| Crystal | Space group | Theory | Atomic volume [Å³/atom] |
|---|---|---|---|
| WLuO4 | P2/c, No. 13 | r2SCAN meta-GGA | 11.8 |
| Sc2GeSnO6 | R3, No. 146 | r2SCAN meta-GGA | 12.5 |